{"formula": "a shorted capacitor of polar (Pca21) Hf0.5Zr0.5O2 (001) between Nb(110) electrodes", "case": "8 cation planes thick, ordered alloy, bcc Nb strained to fit the film, abrupt single-domain model, polarization counted from cubic fluorite, polarized from bottom to top, with one O moved from the film's outermost layer into the electrode at the bottom interface, one per 79 Å², neutral cell", "xc": "RPBE on r2SCAN+rVV10 geometries", "remark": "the same calculation in r2SCAN+rVV10 missed its lab check", "energy to remove that O from the film and insert it into the electrode [eV]": 1.37}